{"formula": "W2MoO9", "sg": "Cmmm", "case": "-0.75% uniaxial strain along [010]", "xc": "GGA-PBE", "remark": "doubtful: the gap is so narrow that the bands may be inverted", "hole effective mass (harmonic mean over directions) [m_e]": 1.923}
{"formula": "tetragonal PbAl2HfO6", "sg": "P4/mmm", "case": "at 6 GPa", "xc": "RPBE", "remark": "doubtful", "hole effective mass (harmonic mean over directions) [m_e]": 2.252}
{"formula": "tetragonal MgPbO2", "sg": "P4/nmm", "xc": "r²SCAN", "hole effective mass (harmonic mean over directions) [m_e]": 1.093}
{"formula": "beta-silicon nitride", "case": "+0.5% biaxial strain in the (0001) plane", "xc": "GFN1-xTB (tight binding)", "hole effective mass (harmonic mean over directions) [m_e]": 1.718, "E_strain [meV/atom]": 0.734, "average in-plane stress (tensile positive) [GPa]": 2.049}
{"formula": "hexagonal W3MoSe8", "sg": "P-6m2", "case": "+1% biaxial strain in the (0001) plane", "xc": "GGA-PBEsol", "hole effective mass (harmonic mean over directions) [m_e]": 0.809}
{"formula": "hexagonal Ga2SeS", "sg": "P63mc", "xc": "PBE+D3(BJ)", "hole effective mass (harmonic mean over directions) [m_e]": 0.321}
{"formula": "trigonal Zn2STe", "sg": "P3m1", "case": "+1.12% shear strain between [1-100] and [11-20]", "xc": "RPBE+D3", "hole effective mass (harmonic mean over directions) [m_e]": 0.271}
{"formula": "tetragonal hafnium silicate", "sg": "P-421m", "case": "at 10 GPa", "xc": "r²SCAN", "hole effective mass (harmonic mean over directions) [m_e]": 2.075}
{"formula": "rhombohedral yttrium indium oxide", "sg": "R3c", "xc": "LDA", "hole effective mass (harmonic mean over directions) [m_e]": 2.005}
{"formula": "CsCaI3", "sg": "Pnma", "case": "on the lattice of RbCaI3", "xc": "revPBE", "hole effective mass (harmonic mean over directions) [m_e]": 0.838}
{"formula": "wurtzite CdSe", "sg": "P63mc", "case": "at 2 GPa", "expt.": "CdSe (P63mc) at ambient pressure: hole mass = 0.6 m_e (density-of-states)", "xc": "GLLB-SC", "hole effective mass (harmonic mean over directions) [m_e]": 0.261}
{"formula": "monoclinic hafnium titanate", "sg": "Cm", "case": "+2% biaxial strain in the (010) plane", "xc": "PW91", "remark": "doubtful", "hole effective mass (harmonic mean over directions) [m_e]": 4.427}
{"formula": "monoclinic B6N5P", "sg": "Cm", "case": "-1% biaxial strain in the (010) plane", "xc": "GGA-PBEsol", "hole effective mass (harmonic mean over directions) [m_e]": 0.334, "E_strain [meV/atom]": 3.799, "average in-plane stress (tensile positive) [GPa]": -8.766}
{"formula": "trigonal Mo2S3Se", "sg": "P-3m1", "xc": "PBE+D3(BJ)", "hole effective mass (harmonic mean over directions) [m_e]": 0.847}
{"formula": "SnGeSi2O8", "sg": "Pm", "case": "at 7.5 GPa", "xc": "PBE+D3(BJ)", "hole effective mass (harmonic mean over directions) [m_e]": 1.513}
{"formula": "monoclinic Al3PAs2", "sg": "Cc", "xc": "GGA-PBE", "hole effective mass (harmonic mean over directions) [m_e]": 0.271, "G_VRH [GPa]": 42.17, "VRH Young's modulus [GPa]": 105.9, "largest normal-mode wavenumber at the simulation cell's Brillouin-zone center [cm⁻¹]": 407.0, "energy relative to the ordered Imm2 structure [meV/atom]": -0.480}